Calculated properties

Task: estimate the PET-OMAD-S (machine-learned potential) result for Sn2VNb5 (P-4m2) (remark: doubtful: the cell is unstable against strain in DFT).
Answer: modulus of rigidity (Hill average) 47.40 GPa, Young's modulus (Voigt–Reuss–Hill average) 129.0 GPa, elastic constant C11 236.4 GPa, elastic constant C12 117.7 GPa, elastic constant C13 106.0 GPa and elastic constant C33 253.3 GPa